DFT results

HISS predicts that the (110) surface of SrSnS2 [P21/m] (8.8 Å film) has an ionization energy of 4.01 eV. DFT-LDA gives the orthorhombic Pb₃S₂Se(1 0 0) surface [Immm] (4.2 Å film) an ionization energy of 5.01 eV. DFT-LDA predicts that the monoclinic TlBeBr₃(0 0 1) surface [C2/m] (21.7 Å film) has an ionization energy of 6.59 eV. HSEsol gives the (100) surface of CsRbSb2S4 [C2] (7.9 Å film) an ionization energy of 4.49 eV. rev-vdW-DF2 predicts that a 2D slab of monoclinic TiZrHf₂S₈ [Pm] (2 layers) has an ionization energy of 6.36 eV. HSE06 hybrid DFT predicts that the rhombohedral KIBr₂(11-20) surface [R-3m] (7.9 Å film) has an ionization energy of 6.45 eV. DFT (PBEsol) gives the monoclinic YHOSe(0 1 0) surface [P2₁/m] (9.9 Å film) an ionization energy of 4.94 eV. r2SCAN meta-GGA predicts that the (11-20) surface of CsScS2 [P63/mmc] (7.7 Å film) has an ionization energy of 4.37 eV.